DFT results

r2SCAN+rVV10 predicts that an N atom (in C6H18N3Ti; bonded to 2 C and Ti; one of 3 alike) of the adsorbed product of the step O-H* + Ti(NMe2)4 → O-Ti(NMe2)3* + HNMe2 on AlN(10-10), with one OH on each top Al and one H on each top N (coverage 1.08 per nm²) (remark: the surface is metastable, as it has a lower form; the product may have lower forms) has a d$_{min}$(N–C) of 1.45 angstrom, a largest bond length d(N–C) of 1.46 angstrom, a N-Ti bond distance of 1.89 angstrom and a height above the topmost non-hydrogen atom of the adsorbate-free surface of 2.3 angstrom.
r2SCAN+rVV10 gives an N atom (in C6H18N3Sn; bonded to 2 C and Sn; accepting an H bond from O) of the adsorbed product of the step O-H* + Sn(NMe2)4 → O-Sn(NMe2)3* + HNMe2 on ($\bar{1}$11) face of monoclinic-phase HfO$_2$ hydroxylated to 2.3 terminal and 2.3 bridging OH nm⁻² with 2.3 coadsorbed H$_2$O nm⁻² (coverage 0.76 per nm²) (remark: the product may have lower forms) a d$_{min}$(N–C) of 1.44 angstrom, a largest bond length d(N–C) of 1.46 angstrom, a N-Sn bond distance of 2.12 angstrom, a H···acceptor distance of the hydrogen bond accepted from O of 1.69 angstrom and a height above the topmost non-hydrogen atom of the adsorbate-free surface of 1.2 angstrom.
r2SCAN+rVV10 predicts that an N atom (bonded to 2 C and Si, and to Ga of the surface) of intact adsorbed SiMe2(NMe2)2 on pristine GaAs(110) (coverage 0.74 per nm²) has a d$_{min}$(N–C) of 1.48 angstrom, a largest bond length d(N–C) of 1.49 angstrom, a N-Si bond distance of 1.85 angstrom, a N(adsorbate)-Ga(surface) bond distance of 2.16 angstrom and a height above the topmost non-hydrogen atom of the adsorbate-free surface of 1.7 angstrom.
r2SCAN+rVV10 predicts that an N atom (bonded to 2 C and Hf, and to La of the surface; one of 3 alike) of intact adsorbed Hf(NMe2)4 on bare hexagonal La2O3(0001) (coverage 0.83 per nm²) has a d$_{min}$(N–C) of 1.45 angstrom, a largest bond length d(N–C) of 1.46 angstrom, a N-Hf bond distance of 2.13 angstrom, a N(adsorbate)-La(surface) bond distance of 2.78 angstrom and a height above the topmost non-hydrogen atom of the adsorbate-free surface of 2.2 angstrom.
r2SCAN+rVV10 predicts that an N atom (in C4H12HfN2; bonded to 2 C and Hf, and to Ti of the surface) of the adsorbed product of the step Hf(NMe2)3* → Hf(NMe2)2* + NMe2* (earlier: Hf(NMe2)4 dissociates at its bond to NMe2) on bare anatase TiO2(101) (coverage 0.86 per nm²) (remark: the product may have lower forms) has a d$_{min}$(N–C) of 1.46 angstrom, a largest bond length d(N–C) of 1.47 angstrom, a N-Hf bond distance of 2.24 angstrom, a N(adsorbate)-Ti(surface) bond distance of 2.18 angstrom and a height above the topmost non-hydrogen atom of the adsorbate-free surface of 1.4 angstrom.
r2SCAN+rVV10 predicts that an N atom (in a molecule with no bond to the surface; bonded to 2 C and Zr; accepting an H bond from N; one of 4 alike) of intact adsorbed Zr(NEtMe)4 on (0001) face of beta-Si$_3$N$_4$ bearing 6.0 NH$_2$ and 6.0 NH species per square nanometre (coverage 0.67 per nm²) has a d$_{min}$(N–C) of 1.45 angstrom, a largest bond length d(N–C) of 1.46 angstrom, a N-Zr bond distance of 2.07 angstrom, a H···acceptor distance of the hydrogen bond accepted from N of 2.39 angstrom and a height above the topmost non-hydrogen atom of the adsorbate-free surface of 3.0 angstrom.